DFT results

rev-vdW-DF2 run on layer of atomic N on the Mo/Si-terminated tetragonal MoSi2(110) surface, 5.6 nitrogen atoms per square nanometer (remark: this method missed its lab check on pure metals) finished: mean adsorption energy per adsorbed N atom with respect to gaseous NH3 minus 3/2 H2, negative = exothermic = 0.00 eV
TASK on r2SCAN geometries run on GaAs (F-43m) at 6.25% Hg occupancy of the Ga site (1.4×10²¹ Hg atoms per cm³), periodic dopants in charge state q = 0, undoped lattice parameters from r2SCAN, w/o SOC (remark: the same calculation in HSE06 missed its lab check) finished: calculated band gap change of the undoped host at the same hole concentration in a jellium background = 0.013 eV, optical gap widening in a charged cell of the undoped host with as many holes and a uniform negative background = 0.648 eV, hole optical mass in the jellium-doped pure host at equal carrier density = 0.429 mₑ, unscreened free-carrier plasma energy of the dopant-free host under p-type jellium doping to the same carrier concentration = 2.10 eV
DD-PBE0 on HSE06 geometries run on HZO (Pc), Ta-Al pair (Ta_Hf–Al_Hf), polar orthorhombic phase, Hf and Zr in alternate (001) planes, charge +1, spin 1/2, about C1 symmetry, nucleus: Zr with 7 O at 2.01 to 2.37 Å, 2.37 Å from the atom with the most spin finished: CQ(⁹¹Zr) = -49.3 MHz, integrated spin magnetization in the atom's Voronoi volume = -0.007 electrons
rev-vdW-DF2 run on Rh(CH2CHCH2)(CO)2 adsorbed on Rh(211) precovered with 7.5 CO per nm², 1.07 nm² cell (remark: this method missed its lab check on clean surfaces; the layer rearranges into a higher form than its reference, and a lower one may exist) finished: chemisorption or physisorption energy (negative if bound) = -2.68 eV
r2SCAN+rVV10 run on initially bare α-Al2O3(1-102), after adsorbing 4.1 HBr per nm², 1.22 nm² cell finished: number of back bonds broken in the simulation cell = 0
PBEsol run on diffusion of tantalum along the Σ5 (210)[001] symmetrical tilt grain boundary in body-centered cubic molybdenum (remark: the same calculation in r2SCAN missed its lab check; may depend on the cell's width) finished: energy of the Ta–vacancy pair on the Mo lattice sites above the Ta ground-state configuration there = 0.50 eV
RPBE//rev-vdW-DF2 run on reaction Co(Me-amd)2* → Co(CH3NC(CH2)NCH3)(Me-amd)* + H* on Si-terminated CoSi2(111) precovered with 6.1 I per nm², 1.49 nm² cell, Me-amd: N,N'-dimethylacetamidinate (remark: the surface itself rearranges; the search may have missed a lower arrangement of the layer) finished: ETS relative to the gas-phase reactant = 2.66 eV
r2SCAN+rVV10 run on a-ZrSiO4, reaction Zr-O + NH3 → Zr-NH2 + H-O of one molecule with one Zr-O bond, in the cleavage product of an individual 1.98 Å Zr–O bond chosen for a low-lying transition state, target Zr bearing 6 O, departing O shared by 2 Zr, bridging angle 103° (remark: a learned potential made the glass; other bonds change too; the attacked bond doesn't fully break) finished: r(Zr_attacked–O_leaving) = 2.16 Å, distance of the molecule's nitrogen atom from the attacked zirconium atom = 2.04 Å, interatomic distance between the reacting molecule's N and the migrating H = 3.33 Å, separation between the departing oxygen and the hydrogen being transferred = 0.98 Å
HSE06-D3(BJ)//r2SCAN+rVV10 run on fluorine-terminated m-HfO2(-111) with a F surface density of 18.3 nm⁻², etch step *HfF4 + HF(g) → *HfF4-F + H (on 1 O) (HF splitting its H-F bond), one Hf at the site coordinated before the step to O at 1.96, 1.98 and 2.22 Å and F at 2.01, 2.05, 2.14 and 2.34 Å, 1.31 nm² simulation cell (remark: not checked against measurements; an adsorbed atom ends beneath the surface; other bonds change too; the surface is metastable, as it has a lower form) finished: ΔE of the same dissociation (separated reactants → most stable product found, not necessarily bonded as written) = -0.08 eV
PBEsol on r2SCAN geometries run on tetragonal TiAlN2 (I41/amd), Fe_i migration, atomically ordered alloy finished: Fe magnetic moment in the lowest-energy configuration = 0 Bohr magnetons
r2SCAN run on amorphous oxide of In and Zn in the atomic ratio 5:1, In atom (bonded to 6 O at 2.17 to 2.49 Å), non-defective cell, melt-quench realization 3 (remark: such values missed their lab check, which had only other elements; a learned potential made the glass) finished: ¹¹⁵In quadrupolar coupling constant C_Q = 204 MHz, quadrupolar asymmetry parameter ηQ = 0.64
r2SCAN+rVV10//rev-vdW-DF2 run on Pt(CH3)2(cod)* → Pt(CH3)2* + cod* on the Pt(111) surface, cod: 1,5-cyclooctadiene (remark: the same calculation in rev-vdW-DF2 missed its lab check; it probably has a faster way to split; no saddle, and the path may rise further) finished: energy of the highest point on the proposed path relative to the adsorbed reactant = 0.36 eV, barrier along the proposed path, relative to the gas-phase reactant = -2.31 eV
LAK + Landauer transport run on Σ19 (32-50) twin boundary in WC-type TaN (remark: the same calculation in r2SCAN missed its lab check on pure metals' clean boundaries; a lower structure may exist; sensitive to the cell, as the crystal has few channels) finished: areal resistance = 2030 fΩ m², mean electron reflectivity = 98.3 %, Landauer–Büttiker conductance per unit area = 0.0004834 ×10¹⁵ S/m²
DD-r2SCAN run on monoclinic IGZO (P2/m), vacancy-Sn pair (V_In–Sn_Ga), cations ordered, In site, first shell of 6 O with mean distance 2.19 Å, m_tot = 2 μB at q = +2 and 1 μB at q = +1 (remark: the same atoms are lower as another defect) finished: charge-state transition level (2+/1+) referenced to the VBM = 1.29 eV, charge-state transition level (2+/1+) under the CBM = 2.79 eV
r2SCAN run on amorphous Ga2O3, O atom (bonded to 2 Ga; 3.96 Å from the defect) at interstitial H (charge +1; as a hydroxyl; nearest metals Ga at 2.5 Å, Ga at 2.5 Å, Ga at 2.8 Å, Ga at 2.9 Å and Ga at 3.2 Å) (remark: such values missed their lab check; a learned potential made the glass; includes a lasting rearrangement of the glass; the sign means little, as η is near 1) finished: ¹⁷O quadrupolar coupling constant C_Q = -5.50 MHz, quadrupolar asymmetry parameter ηQ = 0.91
r2SCAN on r2SCAN+rVV10 geometries run on clean (10-10) surface of β-Si3N4, surface Si atom (bonded to 3 N; 0.1 Å below the adsorbate-free surface's top heavy atom; one of 2 alike) beside intact adsorbed CO, coverage 0.76 × 10¹⁴ cm⁻² (remark: a bond of the surface opens; less sure, as electrons probably drifted into a level that the hole pulls down) finished: Bader charge on Si in the core-hole state, including the charge of the hole = 2.72 e
r2SCAN run on gallium phosphide, P vacancy (V_P), net charge -3 e (remark: such values missed their lab check, which had only other elements; metastable, as the same atoms form a lower defect; one k-point can split like atoms by about 0.3 eV) finished: initial-state ΔBE(Ga 2p) w.r.t. perfect crystal (one atom at r = 1.8 Å from defect center, 3rd highest value of 3 site types at this r) = -1.03 eV, initial-state chemical shift of the gallium 2p binding energy with respect to the defect-free host, averaged over 2 atoms 1.8 Å from the defect centre (2nd of 3 environments at that distance in descending order of value) = -0.95 eV, gallium 2p initial-state core-level shift (CLS) in binding energy with respect to the pristine crystal, for the one atom with the highest value among 3 inequivalent types 1.8 Å from the center of the defect = -0.84 eV, initial-state P 2p core-level binding energy shift relative to the pristine crystal, averaged over 6 atoms at 3.7 Å from the defect center (lower value of 2 inequivalent site types at that distance) = -0.93 eV, initial-state ΔEB(P 2p) w.r.t. perfect crystal (avg. of 2 atoms at r = 3.7 Å from defect center, higher-valued of 2 site types at this r) = -0.89 eV, P 2p ΔBE (initial state, defective minus perfect crystal, 4-atom average at 3.9 Å from the defect center) = -1.05 eV
RPBE on rescaled r2SCAN geometries run on trigonal Pd2Al3 (P-3m1), unsupported 0.63-nm-thick nanosheet with (11-20) faces, made, 3-layer slab at 300 K, current in the [1-100] direction (remark: not checked against measurements) finished: ballistic electrical conductance per unit transverse length = 5.43 G₀/nm, ballistic conductance normalised to cross-sectional area = 0.655 ×10¹⁵ S/m², (G_bal/A)/(G_bal/A)_bulk = 1.17, ratio of electrical conductivity to that of the bulk for a common constant relaxation time = 0.793
DD-RSH-CAM run on alpha-quartz GeO2 (P3121), Pd on Ge's site (remark: less sure for a partly filled d or f shell; the host's gap may be too wide) finished: charge-state transition level (0/1−) referenced to the VBM = 4.24 eV, charge-state transition level (0/1−) under the CBM = 4.13 eV, charge-state transition level (1−/2−) referenced to the VBM = 6.28 eV, charge-state transition level (1−/2−) under the CBM = 2.10 eV, charge-state transition level (2−/4−) referenced to the VBM = 7.64 eV, charge-state transition level (2−/4−) under the CBM = 0.74 eV
rev-vdW-DF2 run on AlCl3(ads) → AlCl2(ads) + Cl(ads) on θ-CuAl2(001) (Al termination, I precoverage 6.8 nm⁻²), A = 1.46 nm² (remark: this method missed its lab check on clean surfaces' barriers; the saddle has no imaginary mode on a rigid slab; the surface itself rearranges; the layer rearranges into a higher form than its reference, and a lower one may exist; it binds differently on the clean surface) finished: change in transition-state energy from the clean surface, with both energies relative to the gas = 1.81 eV
r2SCAN+rVV10 run on 3.12 cat.% La + 3.12 cat.% Y co-doped tetragonal HfO2 (P42/nmc) with compensating O vacancies on 1.56% of O sites, relaxed lattice parameters and positions (zero stress), one Hf30LaYO63 SQS, no configurational averaging (remark: not checked against measurements; the tetragonal cell is distorted, and is tetragonal only on average) finished: ε∞ (mean) = 4.71
r2SCAN run on non-crystalline In–Ga–Zn oxide with [In]:[Ga]:[Zn] = 2:1:3, O atom (bonded to 2 In and 2 Zn; 3.63 Å from the defect) at an O vacancy holding two H (charge +2; as one H on metal and a hydroxyl; the missing O was bonded to 2 In and 2 Zn; nearest metals In at 2.1 Å, In at 2.2 Å, Zn at 2.6 Å, Zn at 3.1 Å and Zn at 3.2 Å) (remark: such values missed their lab check; a learned potential made the glass; the sign means little, as η is near 1) finished: ¹⁷O quadrupolar coupling constant C_Q = -3.07 MHz, quadrupolar asymmetry parameter ηQ = 0.90
r2SCAN run on orthorhombic zirconium disilicide (Cmcm), vacancy-C pair (V_Zr–C_i) finished: defect relaxation volume (216-site supercell) = -1.8 Å^3, d_min(defect–Si) = 1.84 Å, C defect to vacant-site-center distance = 1.59 Å, Bader net charge of the carbon atom forming the defect = -2.61 e
rev-vdW-DF2 run on reaction Ni(dmap)2* → Ni(CH3N(CH3)CH2C(CH3)O)(dmap)* + H* on Ni/Si-terminated NiSi(111) precovered with 2.6 N(CH3)2 per nm², 1.54 nm² cell, dmap: 1-dimethylamino-2-propoxide (remark: the layer rearranges into a higher form than its reference, and a lower one may exist; a lower path, on which other bonds change too, may exist) finished: breaking C-H bond distance at the TS = 2.98 Å, modulus of the imaginary harmonic frequency of the transition structure on a rigid slab = 243 1/cm, q_Bader(ads) at the TS = -1.82 e, ZPVE correction to the forward barrier height = -0.20 eV